Simulation summary

formula	case	theory	remark	result
conversion of adsorbed CH2CHCCH and adsorbed oxygen into adsorbed CHCHCCH and adsorbed OH on Mo(110)	-	r2SCAN+rVV10//rev-vdW-DF2	not checked against measurements	energy change of the surface reaction, each species adsorbed on its own 0.79 eV
CH3CCHCCH3* → CH3CCHCCH2* + H* on Al/Rh-terminated RhAl(110)	-	optB88-vdW//rev-vdW-DF2	not checked against measurements	energy change of the surface reaction, each species adsorbed on its own -0.18 eV
cyclo[CH2CH2CH2CH2CH2CH2CH2CH]* → cyclo[CH2CH2CH2CH2CH2CH2CHCH]* + H* on Ru(0001)	-	r2SCAN+rVV10//rev-vdW-DF2	not checked against measurements	energy change of the surface reaction, each species adsorbed on its own -0.78 eV
a-Si3N4 surface bearing 4.3 NH2 groups and 4.3 NH groups per nm²	reaction [CHO2]* + Hf(NMe2)4 → NMe2* + [CHO2]Hf(NMe2)3 (Hf(NMe2)4 = tetrakis(dimethylamido)hafnium) at a full inhibitor layer of HCOOH (bound by HCOOH + NH2* → CHO2* + NH3; 4.3 per nm²), supercell area of 1.16 nm²	HSE06-D3(BJ)//r2SCAN+rVV10	not checked against measurements; its edge-sharing tetrahedra may be unusually reactive; one patch of a glass that a learned potential made; other bonds change too; the slab has a lower form	reaction energy with the products still adsorbed, referenced to the separated reactants -2.01 eV; reaction energy from the separated reactants to the separated products -0.50 eV
reaction Ir(EtCp)(chd)* + O* → Ir(cyclo[CH2CHCHCHCHCH])(EtCp)* + OH* on Ir(111)	chd: 1,3-cyclohexadiene	r2SCAN+rVV10//rev-vdW-DF2	this method puts whole depositions too far uphill	energy change of the surface reaction, each species adsorbed on its own -2.65 eV
breakdown of CHCNC already adsorbed on Al/Ir-terminated IrAl(110) into CHC* and CN*	-	optB88-vdW//rev-vdW-DF2	not checked against measurements	energy change of the surface reaction, each species adsorbed on its own -0.42 eV
W (110), bare	reaction MoCl5 → MoCl4* + Cl* at a full inhibitor layer of pyridine (bound by pyridine → C5H4N* + ½ H2; 4.7 per nm²), supercell area of 1.48 nm²	r2SCAN+rVV10	not checked against measurements; the inhibitors move aside, over an unknown barrier	reaction energy with the products still adsorbed, referenced to the separated reactants -1.86 eV
the reaction Rh(CH2CHCHCH2)(Cp)* → Rh(cyclo[CCHCHCHCH])(CH2CHCHCH2)* + H* on Rh(111)	-	optB88-vdW//rev-vdW-DF2	this method puts whole depositions too far uphill	energy change of the surface reaction, each species adsorbed on its own -0.76 eV
Si(111), with one F on each top Si atom	etch step (*Si)3SiF + H(g) → (*Si)2SiHF + *Si• (H• breaking the Si-Si back bond), 1.15 nm² cell	RPBE//r2SCAN+rVV10	not checked against measurements; its electronic state is in doubt	reaction energy from the separated reactants to the product -0.78 eV
methylated amorphous SiO2 with 2.8 Si-CH3/nm² and 1.4 OH/nm² (model of SiOCH)	reaction OH* + ethanedithiol → C2H5S2* + H2O (ethanedithiol = 1,2-ethanedithiol), supercell area of 1.45 nm²	optB88-vdW//r2SCAN+rVV10	not checked against measurements; one patch of a glass that a learned potential made; the slab may have a lower form	reaction energy with the products still adsorbed, referenced to the separated reactants -0.16 eV; reaction energy from the separated reactants to the separated products 0.10 eV; desorption energy E_des of the gas-phase product 0.26 eV
CH3C(CH2)O(ads) → CH3CO(ads) + CH2(ads) on Cu(111)	-	r2SCAN+rVV10//rev-vdW-DF2	not checked against measurements	energy change of the surface reaction, each species adsorbed on its own 1.53 eV
decomposition of surface-bound CHCHCHCHCHC to surface-bound CHCHCCHCHC and hydrogen adatom on Ni(111)	-	RPBE//rev-vdW-DF2	not checked against measurements	energy change of the surface reaction, each species adsorbed on its own 0.13 eV
the reaction SiH2Cl2* → SiHCl2* + H* on Si/Ti-terminated C54-TiSi2(131) (axes a < b < c)	-	optB88-vdW//rev-vdW-DF2	not checked against measurements	energy change of the surface reaction, each species adsorbed on its own -0.56 eV
hydroxylated monoclinic ZrO2(-111), with 4.5 bridging OH per nm²	reaction Ru(dmbd)(CO)3 → RuC9H10O3* (in which its C bonds to the surface's O; Ru(dmbd)(CO)3 = tricarbonyl(2,3-dimethylbutadiene)ruthenium), 1.33 nm² cell	optB88-vdW//r2SCAN+rVV10	not checked against measurements	ΔE, separated reactants → adsorbed products, annealed surface -0.61 eV
fluorinated α-Al2O3 (0001) surface with an F coverage of 15.3 nm⁻²	ligand transfer F* + Si(CH3)4 → CH3* + SiF(CH3)3, which hands CH3 to a top Al atom (originally bonded to 3 O and 3 F), cell area 1.37 nm²	RPBE//r2SCAN+rVV10	not checked against measurements; a surface atom is also pulled from its site	reaction energy before product desorption, relative to the separated reactants 1.70 eV
hydroxyl-covered (-111) face of monoclinic-phase HfO2 with 2.3 singly coordinated and 2.3 bridging OH species per nm²	reaction SiMe3(NMe2) → SiMe3* + NMe2* (with further changes of bonds; SiMe3(NMe2) = (dimethylamino)trimethylsilane), supercell area of 1.31 nm²	optB88-vdW//r2SCAN+rVV10	not checked against measurements; other bonds change too	reaction energy with the products still adsorbed, referenced to the separated reactants -2.50 eV